DFT results

[LDA] AgInTiZr (P4mm), with the lattice vectors of ZrTiCuIn (remark: doubtful): average Fermi velocity = 3.242 10⁵ m/s
[BEEF-vdW] O10TaV3 (P1): heat of formation = -2.40 eV atom⁻¹